According to LDA, a neutral Se vacancy (site 3 of 3) in Cd5HgSSe5 (R3) (24-atom cell) has a theoretical maximum bandgap in the neighbourhood of the Fermi energy of 0.485 eV and a theoretical energy separation between the highest filled and lowest empty states of 0.485 eV. According to MACE-MPA-0 (machine-learned potential), Rh₃PdLa₄ (Cm) has an E_f of -0.79 eV per atom.